First-principles data

[r2SCAN molecular dynamics] hydrogen-terminated silicon (111) surface (one H per topmost atom) after uptake of 2.6 HF per square nanometer, recoil ejection of SiF3 from the surface, COM kick to SiF3 along the outward normal, E_recoil = 5.535 eV, 1 Si-Si bond to slab, group's Si at depth 0.65 Å from topmost atom, A_cell = 1.15 nm², T = 0 K, one run: greatest force pulling the SiF3 back = 2.31 eV/Å, rise of the SiF3 at the greatest force = 1.02 Å, angle of its flight from the normal (as the SiF3 comes clear) = 9 degrees, kinetic energy of its lateral motion (as the SiF3 comes clear) = 0.02 eV, kinetic energy of its rotation and vibration (as the SiF3 comes clear) = 0.05 eV, kinetic energy of the slab (as the SiF3 comes clear) = 0.38 eV
[r2SCAN ΔSCF on r2SCAN+rVV10 geometries] (110) surface of molybdenum with a 2×1 superstructure of oxygen in threefold hollows at half-monolayer coverage, surface Mo atom (bonded to O and 10 Mo, and to N of the adsorbate; 1.1 Å below the adsorbate-free surface's top heavy atom) beside intact adsorbed benzotriazole, surface coverage 0.89 nm⁻² (remark: its lab check passed, but had no case like this): core-level Mo 3d5/2 binding energy (from the Fermi level, calibrated to one measured line) = 228.04 eV, core-level Mo 3d5/2 binding-energy shift (relative to the substrate's own line) = 0.14 eV, initial-state part of the Mo 3d5/2 shift (relative to the substrate's own line) = 0.25 eV, final-state (screening) part of the Mo 3d5/2 shift (relative to the substrate's own line) = -0.11 eV
[DFT-PBEsol] wurtzite Al0.75Sc0.25N with oxygen substituted on 6.25% of anion sites and a compensating cation-vacancy concentration of 2.08% of cation sites, (0001) film, +2% biaxial strain, one Al35Sc12N45O3 SQS (remark: the same calculation in r2SCAN+rVV10 missed its lab check): optical permittivity perpendicular to c = 5.10, optical permittivity along c = 5.33
[optB88-vdW//r2SCAN+rVV10] bare W(110), reaction Hf(NMe2)4 → C8H23HfN4* + H* (by C-H scission; Hf(NMe2)4 = tetrakis(dimethylamido)hafnium) at a full inhibitor layer of 1-hexyne (bound by BuCCH → C6H9* + ½ H2; 5.4 per nm²), less one molecule per cell,, 1.48 nm² cell (remark: not checked against measurements): transition-state energy (relative to the separated reactants) = 0.99 eV, activation barrier (from the adsorbed state) = 1.74 eV, shift of the transition-state energy by the inhibitor (inhibited less uninhibited surface, each at its best site) = 3.91 eV
[r2SCAN with semicore states] amorphous In-Ga-Zn oxide (In:Ga:Zn = 1:1:2), Ga atom (bonded to 4 O at 1.83 to 1.97 Å), defect-free, quenched sample 5 (remark: such values missed their lab check; a learned potential made the glass): quadrupole coupling C_Q of ⁷¹Ga = 16.0 MHz
[HSE06 (partly with r2SCAN force constants) + T-matrix] 4H-silicon carbide, beryllium incorporated on the carbon sublattice, 4H phase, k site of the C sublattice, net charge +4, off-center relaxation of Be to a vacancy–interstitial-type geometry (remark: not checked against measurements; the defect's scattering is probably a little low; a weak resonance can come from the cell's size; from a small supercell, whose images affect the defect strongly): resonant phonon-scattering frequency = 4.5 THz
[PBE0-D3(BJ)/SMD//B3LYP-D4] rupture of the Si–N linkage of Si(NH2)2F-NHSiH3, a molecular model of silicon nitride, by F⁻ together with NH4⁺ in aqueous medium, associative mechanism, 3 additional explicit waters, preformed etchant complex at 1 mol/L (remark: this method missed its lab check): Gibbs energy of the reactant complex relative to the separated reactants (25 °C) = 14.8 kJ/mol, Gibbs energy of the first transition state relative to the separated reactants (Si-F forms, 25 °C) = 35.0 kJ/mol, Gibbs energy of the first intermediate relative to the separated reactants (adduct, 25 °C) = 6.8 kJ/mol, Gibbs energy of the second transition state relative to the separated reactants (H transfer, 25 °C) = 26.0 kJ/mol, Gibbs energy of the second intermediate relative to the separated reactants (adduct, 25 °C) = 22.4 kJ/mol, Gibbs energy of the third transition state relative to the separated reactants (Si-N breaks, 25 °C) = 30.5 kJ/mol
[r2SCAN+rVV10] AlN(0001) with 0.75 ML NH2 + 0.25 ML NH3 on the surface Al atoms, reaction N-H* + MoF6 → N-MoF5* + HF, 1.00 nm² supercell (remark: this method missed its lab check on barriers; a lower path may exist; a proton moves first, over the path's highest saddle; includes a surface proton's move; other bonds change too; the polar slab has an unscreened field): activation barrier (from the adsorbed state) = 0.50 eV